Calculated properties

Within r2SCAN molecular dynamics, one impact of a neutral 25 eV Ar atom on monoclinic-phase HfO2(-111) without adsorbates (incident along the normal, aimed at a point 0.1 Å from the highest Hf atom, on a line that passes 1.69 Å from O at the top and 0.10 Å from Hf 0.9 Å below the top, slab at 0 K, at the moment of the greatest force on the projectile) (remark: one trajectory, not a mean) is found to have a force felt by the impacting particle of 73.2 eV/Å, a d(projectile–nearest Hf) of 1.57 angstrom, a signed depth of the projectile from the uppermost host atom (positive downward) of -0.60 angstrom and an E_kin,proj of 0.38 eV.

Within r2SCAN molecular dynamics, one impact of a neutral 25 eV Ar atom on Mo(110) without adsorbates (incident along the normal, aimed at a point 0.1 Å from the middle of the widest gap between the top atoms, on a line that passes 1.56 Å from Mo at the top and 1.72 Å from Mo at the top, slab at 0 K, at the moment of the greatest force on the projectile) (remark: one trajectory, not a mean) is found to have a force felt by the impacting particle of 20.0 eV/Å, a d(projectile–nearest Mo) of 1.80 angstrom, a signed depth of the projectile from the uppermost host atom (positive downward) of -0.70 angstrom and an E_kin,proj of 9.79 eV.

Within r2SCAN molecular dynamics, one impact of a neutral 8 eV He atom on W(100) without adsorbates (incident along the normal, on a line that passes 0.77 Å from W at the top and 1.23 Å from W 1.5 Å below the top, slab at 0 K, at the moment of the greatest force on the projectile) (remark: one trajectory, not a mean) is found to have a force felt by the impacting particle of 25.8 eV/Å, a d(projectile–nearest W) of 1.29 angstrom, a signed depth of the projectile from the uppermost host atom (positive downward) of -0.96 angstrom and an E_kin,proj of 1.97 eV.

Within r2SCAN molecular dynamics, one impact of a neutral 30 eV Ar atom on graphite (0001) substrate (incident along the normal, aimed at a point 0.1 Å from the highest C atom, on a line that passes 0.10 Å from C at the top and 1.36 Å from C at the top, slab at 0 K, at the moment of the greatest force on the projectile) (remark: one trajectory, not a mean) is found to have a force felt by the impacting particle of 26.8 eV/Å, a d(projectile–nearest C) of 1.45 angstrom, a signed depth of the projectile from the uppermost host atom (positive downward) of -1.11 angstrom and an E_kin,proj of 9.41 eV.

Within r2SCAN molecular dynamics, one impact of a neutral 4 eV Xe atom on Pt(111) without adsorbates (incident at 45° from the normal, on a line that passes 1.37 Å from Pt at the top and 0.74 Å from Pt at the top, slab at 0 K, at the moment of the greatest force on the projectile) (remark: one trajectory, not a mean) is found to have a force felt by the impacting particle of 7.4 eV/Å, a d(projectile–nearest Pt) of 2.27 angstrom, a signed depth of the projectile from the uppermost host atom (positive downward) of -2.14 angstrom and an E_kin,proj of 2.05 eV.

One impact of a neutral 25 eV Ar atom on Si(100)-(2×1):F with one F per dimer Si atom (incident along the normal, on a line that passes 1.31 Å from Si 2.5 Å below the top and 0.63 Å from Si 3.9 Å below the top, slab at 0 K, at the moment of the greatest force on the projectile) was studied in r2SCAN molecular dynamics (remark: one trajectory, not a mean), where its force felt by the impacting particle equals 16.1 eV/Å, its d(projectile–nearest Si) equals 1.79 angstrom, its signed depth of the projectile from the uppermost host atom (positive downward) equals 1.44 angstrom and its E_kin,proj equals 12.63 eV.

Within r2SCAN molecular dynamics, one impact of a neutral 5 eV H atom on amorphous SiO2 with a free OH surface concentration of 1.4 × 10¹⁴ cm⁻² (incident along the normal, on a line that passes 0.34 Å from O 0.6 Å below the top and 1.46 Å from Si 1.2 Å below the top, slab at 0 K, at the moment of the greatest force on the projectile) (remark: one trajectory, not a mean; a learned potential made the glass) is found to have a force felt by the impacting particle of 22.2 eV/Å, a d(projectile–nearest O) of 0.77 angstrom, a signed depth of the projectile from the uppermost host atom (positive downward) of 0.02 angstrom and an E_kin,proj of 1.04 eV.

One impact of a neutral 25 eV Ar atom on 1L-MoS2 (incident along the normal, on a line that passes 0.98 Å from S at the top and 1.12 Å from Mo 1.6 Å below the top, slab at 0 K, at the moment of the greatest force on the projectile) was studied in r2SCAN molecular dynamics (remark: one trajectory, not a mean), where its force felt by the impacting particle equals 20.5 eV/Å, its d(projectile–nearest S) equals 1.73 angstrom, its signed depth of the projectile from the uppermost host atom (positive downward) equals -1.00 angstrom and its E_kin,proj equals 10.88 eV.

One impact of a neutral 25 eV Ar atom on rearranged amorphous Si3N4 with NH2 and NH groups (incident along the normal, aimed at a point 0.1 Å from the highest Si atom, on a line that passes 0.60 Å from H 0.7 Å above the top and 0.66 Å from N at the top, slab at 0 K, at the moment of the greatest force on the projectile) was studied in r2SCAN molecular dynamics (remark: one trajectory, not a mean; a learned potential made the glass), where its force felt by the impacting particle equals 18.4 eV/Å, its d(projectile–nearest N) equals 1.78 angstrom and its signed depth of the projectile from the uppermost host atom (positive downward) equals -1.30 angstrom.

One impact of a neutral 75 eV Ar atom on free monolayer of h-BN (incident along the normal, aimed at a point 0.1 Å from the highest B atom, on a line that passes 0.10 Å from B at the top and 1.38 Å from N at the top, slab at 0 K, at the moment of the greatest force on the projectile) was studied in r2SCAN molecular dynamics (remark: one trajectory, not a mean), where its force felt by the impacting particle equals 97.0 eV/Å, its d(projectile–nearest B) equals 1.14 angstrom, its signed depth of the projectile from the uppermost host atom (positive downward) equals -0.92 angstrom and its E_kin,proj equals 32.21 eV.

One impact of a neutral 25 eV Ar atom on bare Si0.5Ge0.5(100), with buckled dimers (p(2×2)) (incident along the normal, aimed at a point 0.1 Å from the highest atom, which is Ge, on a line that passes 0.09 Å from Ge at the top and 1.84 Å from Ge 1.7 Å below the top, slab at 0 K, at the moment of the greatest force on the projectile) was studied in r2SCAN molecular dynamics (remark: one trajectory, not a mean), where its force felt by the impacting particle equals 56.7 eV/Å, its d(projectile–nearest Ge) equals 1.49 angstrom, its signed depth of the projectile from the uppermost host atom (positive downward) equals -1.34 angstrom and its E_kin,proj equals 4.02 eV.

Within r2SCAN molecular dynamics, one impact of a neutral 25 eV H atom on bare Ru(0001) (incident along the normal, aimed at a point 0.1 Å from the highest Ru atom, on a line that passes 0.10 Å from Ru at the top and 1.48 Å from Ru 2.0 Å below the top, slab at 0 K, at the moment of the greatest force on the projectile) (remark: the pseudopotentials make the closest collision's repulsion too high; one trajectory, not a mean; leaves out the loss to the electrons, which may be larger) is found to have a force felt by the impacting particle of 148.0 eV/Å, a d(projectile–nearest Ru) of 0.77 angstrom, a signed depth of the projectile from the uppermost host atom (positive downward) of -0.76 angstrom and an E_kin,proj of 0.44 eV.